Calculations on HfCl4 adsorbed on a full inhibitor layer of benzenethiol (bound by PhSH → C6H5* + S* + ½ H2; 2.0 per nm²) on bare (110) face of tungsten (lateral cell area: 1.48 nm²) with transition-state theory on r2SCAN+rVV10 (remark: not checked against measurements; with estimated vibrations) yield an Arrhenius parameter Ea of molecular desorption at 250 °C of 1.25 eV, a log10 of the pre-exponential for desorption of the adsorbed molecule without reaction, in s⁻¹, at 250 °C of 18.3, a log10 k_des (k_des in s⁻¹) for desorption of the intact molecule at 150 °C of 3.4, a log10 k_des (k_des in s⁻¹) for desorption of the intact molecule at 250 °C of 6.2 and a log10 k_des (k_des in s⁻¹) for desorption of the intact molecule at 350 °C of 8.2. With transition-state theory on optB88-vdW//r2SCAN+rVV10, we obtain for RuO4 adsorbed on a full inhibitor layer of hexafluoroacetylacetone (enol) (bound by Hhfac → C5HO2F6* + ½ H2; 2.7 per nm²) on bare (111) face of copper (lateral cell area: 1.48 nm²) (remark: not checked against measurements; the inhibitors move aside, over an unknown barrier; with estimated vibrations) an Arrhenius parameter Ea of molecular desorption at 250 °C of 2.65 eV, a log10 k_des (k_des in s⁻¹) for desorption of the intact molecule at 150 °C of -14.5, a log10 k_des (k_des in s⁻¹) for desorption of the intact molecule at 250 °C of -8.5 and a log10 k_des (k_des in s⁻¹) for desorption of the intact molecule at 350 °C of -4.4. With transition-state theory on optB88-vdW//r2SCAN+rVV10, we obtain for pyridine adsorbed on wurtzite CoO(0001) with 5.7 bridging OH per nm² (a model of cobalt's native oxide) (1.40 nm² cell) (remark: not checked against measurements; includes a rearrangement of the surface; this method nearly closes the oxide's gap) an Arrhenius parameter Ea of molecular desorption at 250 °C of 1.09 eV, a log10 k_des (k_des in s⁻¹) for desorption of the intact molecule at 150 °C of 3.8, a log10 k_des (k_des in s⁻¹) for desorption of the intact molecule at 250 °C of 6.3, a log10 k_des (k_des in s⁻¹) for desorption of the intact molecule at 350 °C of 8.0 and a log10 k_des (k_des in s⁻¹) for desorption of the intact molecule at 450 °C of 9.2. With transition-state theory on HSE06-D3(BJ)//r2SCAN+rVV10, we obtain for (cyclopentadienyl)tris(dimethylamido)hafnium adsorbed on a full inhibitor layer of benzotriazole (bound by benzotriazole + OH* → C6H4N3* + H2O; 2.1 per nm²), less one molecule per cell, on amorphous SiO2 with 4.1 OH per nm² (1.45 nm² cell) (remark: not checked against measurements; one patch of a glass that a learned potential made; the reference layer relaxed to a lower form; the slab has a lower form; with estimated vibrations) an Arrhenius parameter Ea of molecular desorption at 250 °C of 0.90 eV, a log10 k_des (k_des in s⁻¹) for desorption of the intact molecule at 150 °C of 8.4, a log10 k_des (k_des in s⁻¹) for desorption of the intact molecule at 250 °C of 10.5 and a log10 k_des (k_des in s⁻¹) for desorption of the intact molecule at 350 °C of 11.8. With transition-state theory on optB88-vdW//r2SCAN+rVV10, we obtain for AlCl3 adsorbed on a full inhibitor layer of aniline (bound by aniline → C6H6N* + ½ H2; 1.9 per nm²), less one molecule per cell, on bare (0001) face of ruthenium (lateral cell area: 1.57 nm²) (remark: not checked against measurements; with estimated vibrations) an Arrhenius parameter Ea of molecular desorption at 250 °C of 2.42 eV, a log10 k_des (k_des in s⁻¹) for desorption of the intact molecule at 150 °C of -11.8, a log10 k_des (k_des in s⁻¹) for desorption of the intact molecule at 250 °C of -6.3 and a log10 k_des (k_des in s⁻¹) for desorption of the intact molecule at 350 °C of -2.5. With transition-state theory on ωB97M-V//r2SCAN+rVV10, we obtain for (cyclopentadienyl)tris(dimethylamido)hafnium adsorbed on a full inhibitor layer of benzenethiol (bound by PhSH + OH* → C6H5S* + H2O; 4.2 per nm²), less one molecule per cell, on amorphous HfO2 with 6.7 OH per nm² (1.19 nm² cell) (remark: not checked against measurements; one patch of a glass that a learned potential made; with estimated vibrations) an Arrhenius parameter Ea of molecular desorption at 250 °C of 0.98 eV, a log10 k_des (k_des in s⁻¹) for desorption of the intact molecule at 150 °C of 7.4, a log10 k_des (k_des in s⁻¹) for desorption of the intact molecule at 250 °C of 9.7 and a log10 k_des (k_des in s⁻¹) for desorption of the intact molecule at 350 °C of 11.2. With transition-state theory on r2SCAN+rVV10, we obtain for trimethylgallium adsorbed on a-Al2O3 with a surface OH coverage of 7.2 per nm² (lateral cell area: 1.11 nm²) (remark: not checked against measurements; includes a surface proton's move; one patch of a glass that a learned potential made; the slab has a lower form) an Arrhenius parameter Ea of molecular desorption at 250 °C of 1.22 eV, a log10 of the pre-exponential for desorption of the adsorbed molecule without reaction, in s⁻¹, at 250 °C of 18.4, a log10 k_des (k_des in s⁻¹) for desorption of the intact molecule at 150 °C of 3.8, a log10 k_des (k_des in s⁻¹) for desorption of the intact molecule at 250 °C of 6.6, a log10 k_des (k_des in s⁻¹) for desorption of the intact molecule at 350 °C of 8.5 and a log10 k_des (k_des in s⁻¹) for desorption of the intact molecule at 450 °C of 9.8. Calculations on MoCl5 adsorbed on a full inhibitor layer of phenol (bound by phenol → C6H5O* + ½ H2; 2.6 per nm²), less one molecule per cell, on bare (110) face of molybdenum (lateral cell area: 1.54 nm²) with transition-state theory on optB88-vdW//r2SCAN+rVV10 (remark: not checked against measurements; with estimated vibrations) yield an Arrhenius parameter Ea of molecular desorption at 400 °C of 5.52 eV, a log10 k_des (k_des in s⁻¹) for desorption of the intact molecule at 250 °C of -35.2, a log10 k_des (k_des in s⁻¹) for desorption of the intact molecule at 400 °C of -23.3 and a log10 k_des (k_des in s⁻¹) for desorption of the intact molecule at 550 °C of -15.8. With transition-state theory on optB88-vdW//r2SCAN+rVV10, we obtain for trimethylaluminium adsorbed on bare (0001) face of cobalt (lateral cell area: 0.84 nm²) (remark: not checked against measurements; a lower, reacted state exists; the adsorbed molecule has a nearly broken bond) an Arrhenius parameter Ea of molecular desorption at 250 °C of 1.22 eV, a log10 k_des (k_des in s⁻¹) for desorption of the intact molecule at 150 °C of 3.3, a log10 k_des (k_des in s⁻¹) for desorption of the intact molecule at 250 °C of 6.1, a log10 k_des (k_des in s⁻¹) for desorption of the intact molecule at 350 °C of 8.0 and a log10 k_des (k_des in s⁻¹) for desorption of the intact molecule at 450 °C of 9.3. With transition-state theory on r2SCAN+rVV10, we obtain for MoCl5 adsorbed on a full inhibitor layer of pinacolborane (bound by HBpin + H* → BC6H12O2* + H2; 1.7 per nm²) on a-Si3N4 with 4.3 NH2/nm² and 4.3 NH/nm² (lateral cell area: 1.16 nm²) (remark: not checked against measurements; one patch of a glass that a learned potential made; the slab has a lower form; with estimated vibrations) an Arrhenius parameter Ea of molecular desorption at 400 °C of 0.78 eV, a log10 of the pre-exponential for desorption of the adsorbed molecule without reaction, in s⁻¹, at 400 °C of 16.5, a log10 k_des (k_des in s⁻¹) for desorption of the intact molecule at 250 °C of 9.0, a log10 k_des (k_des in s⁻¹) for desorption of the intact molecule at 400 °C of 10.7 and a log10 k_des (k_des in s⁻¹) for desorption of the intact molecule at 550 °C of 11.8. With transition-state theory on r2SCAN+rVV10, we obtain for HfCl4 adsorbed on a full inhibitor layer of ethanol (bound by EtOH + OH* → C2H5O* + H2O; 4.5 per nm²), less one molecule per cell, on hydroxylated m-ZrO2(-111) surface (4.5 bridging OH/nm²) (lateral cell area: 1.33 nm²) (remark: not checked against measurements; with estimated vibrations) an Arrhenius parameter Ea of molecular desorption at 250 °C of 2.84 eV, a log10 of the pre-exponential for desorption of the adsorbed molecule without reaction, in s⁻¹, at 250 °C of 17.3, a log10 k_des (k_des in s⁻¹) for desorption of the intact molecule at 150 °C of -16.6, a log10 k_des (k_des in s⁻¹) for desorption of the intact molecule at 250 °C of -10.1 and a log10 k_des (k_des in s⁻¹) for desorption of the intact molecule at 350 °C of -5.7. With transition-state theory on rev-vdW-DF2//r2SCAN+rVV10, we obtain for aniline adsorbed on clean NiSi(010) (Pnma setting, b the shortest axis) (lateral cell area: 1.13 nm²) (remark: not checked against measurements; the slab has a lower form) an Arrhenius parameter Ea of molecular desorption at 250 °C of 1.89 eV, a log10 k_des (k_des in s⁻¹) for desorption of the intact molecule at 150 °C of -2.4, a log10 k_des (k_des in s⁻¹) for desorption of the intact molecule at 250 °C of 1.9, a log10 k_des (k_des in s⁻¹) for desorption of the intact molecule at 350 °C of 4.8 and a log10 k_des (k_des in s⁻¹) for desorption of the intact molecule at 450 °C of 6.9. Calculations on bis(ethylcyclopentadienyl)ruthenium adsorbed on a full inhibitor layer of trimethoxy(propyl)silane (bound by Si(nPr)(OMe)3 + H* → SiC5H13O2* + CH4O; 1.8 per nm²) on TiN(111), with a full layer of O in the places of the next N, and H on one O in three (1.62 nm² cell) with transition-state theory on optB88-vdW//r2SCAN+rVV10 (remark: not checked against measurements; with estimated vibrations) yield an Arrhenius parameter Ea of molecular desorption at 250 °C of 0.92 eV, a log10 k_des (k_des in s⁻¹) for desorption of the intact molecule at 150 °C of 7.3, a log10 k_des (k_des in s⁻¹) for desorption of the intact molecule at 250 °C of 9.4 and a log10 k_des (k_des in s⁻¹) for desorption of the intact molecule at 350 °C of 10.8. With transition-state theory on rev-vdW-DF2//r2SCAN+rVV10, we obtain for bis(ethylcyclopentadienyl)ruthenium adsorbed on a full inhibitor layer of trimethoxy(propyl)silane (bound by Si(nPr)(OMe)3 + H* → SiC5H13O2* + CH4O; 2.0 per nm²), less one molecule per cell, on model native oxide of W: a-WO3, 4.1 OH nm⁻² (lateral cell area: 1.46 nm²) (remark: not checked against measurements; one patch of a glass that a learned potential made; with estimated vibrations) an Arrhenius parameter Ea of molecular desorption at 250 °C of 0.88 eV, a log10 k_des (k_des in s⁻¹) for desorption of the intact molecule at 150 °C of 7.7, a log10 k_des (k_des in s⁻¹) for desorption of the intact molecule at 250 °C of 9.7 and a log10 k_des (k_des in s⁻¹) for desorption of the intact molecule at 350 °C of 11.1. With transition-state theory on optB88-vdW//r2SCAN+rVV10, we obtain for TiCl4 adsorbed on a full inhibitor layer of aniline (bound by aniline + OH* → C6H6N* + H2O; 2.7 per nm²) on amorphous TiO2 with 4.1 OH per nm² (1.46 nm² cell) (remark: not checked against measurements; one patch of a glass that a learned potential made; with estimated vibrations) an Arrhenius parameter Ea of molecular desorption at 250 °C of 1.87 eV, a log10 k_des (k_des in s⁻¹) for desorption of the intact molecule at 150 °C of -6.0, a log10 k_des (k_des in s⁻¹) for desorption of the intact molecule at 250 °C of -1.7 and a log10 k_des (k_des in s⁻¹) for desorption of the intact molecule at 350 °C of 1.2. With transition-state theory on r2SCAN+rVV10, we obtain for HfCl4 adsorbed on a full inhibitor layer of (dimethylamino)trimethylsilane (bound by SiMe3(NMe2) + H* → SiC3H9* + C2H7N; 2.7 per nm²), less one molecule per cell, on Mo native oxide, modeled as a-MoO3 with 4.1 OH/nm² (lateral cell area: 1.46 nm²) (remark: not checked against measurements; one patch of a glass that a learned potential made; with estimated vibrations) an Arrhenius parameter Ea of molecular desorption at 250 °C of 1.13 eV, a log10 of the pre-exponential for desorption of the adsorbed molecule without reaction, in s⁻¹, at 250 °C of 17.0, a log10 k_des (k_des in s⁻¹) for desorption of the intact molecule at 150 °C of 3.5, a log10 k_des (k_des in s⁻¹) for desorption of the intact molecule at 250 °C of 6.1 and a log10 k_des (k_des in s⁻¹) for desorption of the intact molecule at 350 °C of 7.9.